| Formula | Case | Functional | Remark | Lower limit of log10 of the uptake rate on Ru(0001) over that on hydroxylated Si3N4 (350 °C) | Upper limit of log10 of the uptake rate on Ru(0001) over that on hydroxylated Si3N4 (350 °C) |
|---|---|---|---|---|---|
| bare ruthenium (0001) substrate compared with a beta-Si3N4 (0001) substrate exposing 6.0 OH and 6.0 NH sites per nm² | initial uptake of tricarbonyl(trimethylenemethane)ruthenium after the inhibitor (dimethylamino)trimethylsilane (100 Pa; a layer with a one-molecule gap in each cell wherever it stays), precursor at 10 Pa | transition-state theory on r²SCAN+rVV10 (no better than guessing on published processes) | this method missed its lab check on sticking probabilities; first steps on ideal surfaces, not a film's selectivity; the limits are for a further step that takes 1 s or no time; the slab has a lower form; this approach missed its lab check on selectivity; uptake on Ru(0001) may be too high; uptake on hydroxylated Si3N4 is rough | 11.2 | 12.9 |